Calculated properties

At the r2SCAN+U+rVV10 level, Fe2SBr2 in Cmcm shows a computed bandgap of 2.25 eV.
At the PBEsol+DMFT at 600 K with a fixed double counting, paramagnetic level, tetragonal TiNbVSn in P4/nmm (double counting: fixed, bands: pbesol, kelvin: 600) shows a DMFT gap in the paramagnetic phase of 0.0 eV, a DFT+DMFT mass enhancement factor of 1.40, a coefficient of the T-linear electronic heat capacity per formula unit in DMFT of 6.8 mJ/(mol K²), a largest PM-state long-lived site magnetic moment along one axis calculated with DMFT of 0.50 Bohr magnetons and a largest single-axis instantaneous local moment from dynamical mean-field theory of 2.04 Bohr magnetons.
At the r2SCAN level, trigonal Li₂CoN in P3̄m1 shows a ρ of 3.34 g/cm^3, a decomposition energy ΔEd (compound minus competing phases) of -18 meV per atom and an E_coh of 3.55 eV atom⁻¹.
At the r2SCAN level, rhombohedral Ta₂W₃Mo₂ in R3̄m shows an E_form of -0.13 eV atom⁻¹.
According to r2SCAN+U+rVV10, monoclinic FeTiSnO₆ in P2 has a ρ of 5.07 g/cm^3 and a decomposition energy ΔEd (compound minus competing phases) of 74 meV per atom.
According to r2SCAN, Ta3B in Pmmn has a ρ of 15.66 g/cm^3, a decomposition energy ΔEd (compound minus competing phases) of 21 meV per atom, an E_coh of 7.96 eV atom⁻¹ and a Fermi-level density of states of 0.64 per eV per atom.
When CrF3 (R-3c) is measured, the density is 3.78 g/cm³ (rhombohedral, specific gravity). According to r2SCAN+U, rhombohedral chromium(III) fluoride (CrF₃) in R3̄c has a ρ of 3.90 g/cm^3 and a decomposition energy ΔEd (compound minus competing phases) of -209 meV per atom.
According to r2SCAN+U, the (103) tetragonal Gd₂Ni₂O₅ surface in P4/mmm (remark: perhaps lowered by a distortion) has a surface energy of 0.60 J m-2.